DFT results

orthorhombic BaCaPb<sub>2</sub>Ti<sub>4</sub>O<sub>12</sub> (Amm2, #38); PBE0 (remark: doubtful: it includes the strain energy of another functional's geometry); energy relative to the composition-weighted average of BaPbTi<sub>2</sub>O<sub>6</sub> and CaPbTi<sub>2</sub>O<sub>6</sub> in their Pmm2 forms: -0.433 meV atom⁻¹